Computed values

Task: estimate the revPBE+D3(BJ) result for the hcp Au(0001) surface (12.2 Å thick).
Answer: DOS near EF (about ±0.2 eV) 0.312 states/eV per atom

Q: What does DFT-PBEsol give for Ga2PSb (P3m1)?
A: The DOS near EF (about ±0.2 eV) is 0.056 states/eV per atom.

Q: What does DFT-PBEsol give for the (100) surface of CoNiGeSi (P21) (13.5 Å film)?
A: The DOS near EF (about ±0.2 eV) is 0.531 states/eV per atom.

Task: estimate the SCAN result for a (100)-oriented film of TaMoGe2Si2 (roughly 8 angstroms thick, using the ordered phase's crystallographic axes, outermost germanium atoms replaced by carbon).
Answer: DOS near EF (about ±0.2 eV) 0.454 states/eV per atom

Task: estimate the DFT (LDA) result for the Ti3MoCo2(110) surface (Fmm2) (6.4 Å thick).
Answer: DOS near EF (about ±0.2 eV) 1.268 states/eV per atom

Task: estimate the rev-vdW-DF2 result for a two-dimensional structure of NbW2S5Se (Cm) (2 monolayers).
Answer: DOS near EF (about ±0.2 eV) 0.378 states/eV per atom

Q: What does DFT-r2SCAN give for the (110) surface of zinc-blende FeN (F-43m) (7.4 Å film) (remark: doubtful)?
A: The DOS near EF (about ±0.2 eV) is 0.488 states/eV per atom.

Q: What does r²SCAN+D3(BJ) give for the (010) surface of MgIn2 (C2/m) (4.3 Å film)?
A: The DOS near EF (about ±0.2 eV) is 0.676 states/eV per atom.

Q: What does DFT (LDA) give for the (0001) surface of Ru3Ga (P63/mmc) (4.3 Å film)?
A: The DOS near EF (about ±0.2 eV) is 1.165 states/eV per atom.

Task: estimate the PBE+D3(BJ) result for a two-dimensional structure of CrMn3O8 (R-3m) (2 monolayers).
Answer: DOS near EF (about ±0.2 eV) 0.325 states/eV per atom, spin polarization around the Fermi energy 100 % and largest local magnetic moment (spin contribution) 2.842 Bohr magnetons

Task: estimate the DFT-PBE result for the (110) surface of FeCo2Si (Fm-3m) (5.9 Å film).
Answer: DOS near EF (about ±0.2 eV) 0.760 states/eV per atom, spin polarization around the Fermi energy -23.87 % and largest local magnetic moment (spin contribution) 2.887 Bohr magnetons

Q: What does DFT-PBE give for the Nb3Te4(0001) surface (P6_3/m) (5.5 Å thick)?
A: The DOS near EF (about ±0.2 eV) is 0.630 states/eV per atom.

Task: estimate the DFT-PBEsol result for a (111)-oriented film of Ru (~11 Å thick, outermost Ru replaced by Cu).
Answer: DOS near EF (about ±0.2 eV) 0.912 states/eV per atom

Q: What does DFT-PBEsol give for the (11-20) surface of Au2AlSn (P-6m2) (8.2 Å film)?
A: The DOS near EF (about ±0.2 eV) is 0.338 states/eV per atom.

Task: estimate the DFT-r2SCAN result for trigonal BaSi2 (P-3m1).
Answer: DOS near EF (about ±0.2 eV) 0.299 states/eV per atom and avg. Fermi velocity vF 5.691 10⁵ m/s

Task: estimate the DFT-PBEsol result for the (010) surface of NiZnS4 (P21/c) (8.6 Å film).
Answer: DOS near EF (about ±0.2 eV) 0.497 states/eV per atom

Task: estimate the DFT-PBE result for the NiO(001) surface (Fm-3m) (6.3 Å thick) (remark: not the ground state).
Answer: DOS near EF (about ±0.2 eV) 0.832 states/eV per atom, spin polarization around the Fermi energy -13.90 % and largest local magnetic moment (spin contribution) 1.331 Bohr magnetons

Q: What does DFT-PBE give for the Ni2InSb(100) surface (Pmn2_1) (5.8 Å thick)?
A: The DOS near EF (about ±0.2 eV) is 0.727 states/eV per atom.

Q: What does r²SCAN+D3(BJ)-ATM give for a sheet of WVS4 (C2/m) (3 layers)?
A: The DOS near EF (about ±0.2 eV) is 0.436 states/eV per atom.

Task: estimate the rev-vdW-DF2 result for the TiVSi4(010) surface (Amm2) (7.0 Å thick).
Answer: DOS near EF (about ±0.2 eV) 0.548 states/eV per atom

Task: estimate the rev-vdW-DF2 result for the MgPt2Al(001) surface (P2_1) (10.0 Å thick) (remark: doubtful).
Answer: DOS near EF (about ±0.2 eV) 0.406 states/eV per atom

Q: What does DFT-PBE give for GdLi (Pm-3m) (remark: doubtful)?
A: The DOS near EF (about ±0.2 eV) is 1.462 states/eV per atom and the spin polarization around the Fermi energy is -23.30 %.

Task: estimate the DFT-PBE result for the (001) surface of ZrGe (Pnma) (10.8 Å film).
Answer: DOS near EF (about ±0.2 eV) 0.526 states/eV per atom

Q: What does DFT (LDA) give for the CaC2(001) surface (Cmcm) (11.9 Å thick)?
A: The DOS near EF (about ±0.2 eV) is 0.276 states/eV per atom.

Task: estimate the DFT (LDA) result for the PdPb2(101) surface (I4/mcm) (9.1 Å thick) (remark: doubtful).
Answer: DOS near EF (about ±0.2 eV) 0.550 states/eV per atom

Q: What does DFT-PBEsol give for the ZrCuSiAs(100) surface (P4/nmm) (7.3 Å thick)?
A: The DOS near EF (about ±0.2 eV) is 0.529 states/eV per atom.

Q: What does DFT-r2SCAN give for the NiZnSe2(11-20) surface (R-3m) (5.4 Å thick)?
A: The DOS near EF (about ±0.2 eV) is 0.653 states/eV per atom.